{"formula": "scheelite-type gadolinium orthovanadate", "case": "(001) facet, 8.5 Å film", "xc": "BEEF-vdW", "ionization potential [eV]": 7.46}
{"formula": "ZnO", "sg": "P3m1", "case": "neutral Zn vacancy (site 1 of 6), 36-atom cell", "xc": "r2SCAN+D3(BJ)-ATM", "remark": "doubtful: the moment doesn't fit the electron count, so bands are partly filled on this k-mesh", "M_tot per cell [μ_B]": 1.377, "largest local spin magnetic moment μ_spin [μ_B]": 0.335}
{"formula": "HfAgGe2", "sg": "P4/nmm", "case": "(100) facet, 3.8 Å film", "xc": "DFT (PBEsol)", "work function Φ [eV]": 4.47}
{"formula": "Sn6SiO8", "sg": "F-43m", "case": "Fe substituting for Si, 1 in 4", "xc": "r2SCAN meta-GGA", "energy of substitution [eV]": 4.61}
{"formula": "Sc5GeTe5", "sg": "C2/m", "case": "(100) facet, 6.0 Å film", "xc": "DFT (PBEsol)", "work function Φ [eV]": 4.08}
{"formula": "Hf3ZrC3N", "sg": "Cm", "case": "point defect V_C× (site 3 of 6), 48-atom cell", "xc": "HSE12", "DOS near E_F (about ±0.4 eV) [states/eV per atom]": 0.143}
{"formula": "Pd6Sn2Te", "sg": "P-62m", "case": "neutral Pd-on-Sn antisite, 27-atom cell, from the pure elements", "xc": "DFT (PBEsol)", "remark": "doubtful", "defect formation energy [eV]": 1.33}
{"formula": "Sc6Sb5Se", "sg": "C2/m", "xc": "DFT (PBEsol)", "DOS near E_F (about ±0.4 eV) [states/eV per atom]": 0.290}
{"formula": "La4NiPt5Mn2Si8", "sg": "Fmm2", "xc": "SevenNet-l3i5 (machine-learned potential)", "modulus of rigidity (Hill average) [GPa]": 41.81, "Young's modulus (Voigt–Reuss–Hill average) [GPa]": 112.2, "highest Gamma-point phonon wavenumber of the calculated cell [cm⁻¹]": 354.6, "energy of mixing ΔE_mix (reference states: La2Ni3MnSi4 and La2Pt3MnSi4, both in space group P-4m2) [meV/atom]": -9.961, "Poisson's ratio (Hill)": 0.342, "longitudinal sound velocity v_l (polycrystalline) [km/s]": 4.408}
{"formula": "HfNiSi2", "sg": "P4/nmm", "case": "(100) facet, 14.6 Å film", "xc": "TM", "work function Φ [eV]": 4.44}
{"formula": "LuWO4", "sg": "C2/c", "xc": "r2SCAN meta-GGA", "computed bandgap energy [eV]": 0.00}
{"formula": "Cu3Au3Ag2In6Sn2", "sg": "Fmm2", "xc": "optB88-vdW", "remark": "doubtful: it includes the strain energy of another functional's geometry", "formation enthalpy [eV per atom]": -0.04}